Within r2SCAN+rVV10, ordered Sc0.5In0.5N in R-3m is found to have a formation energy from the elements of -1.10 eV atom⁻¹.
Hg3SnF6 in C2/m was studied in B3LYP, where its formation energy from the elements equals -1.84 eV atom⁻¹.
Nb3Tc4Ga2 in I4/mmm was studied in DFT-PBEsol, where its formation energy from the elements equals -0.31 eV atom⁻¹.
CsRbZnTiO4 in I-4 was studied in DFT-r2SCAN, where its formation energy from the elements equals -2.37 eV atom⁻¹.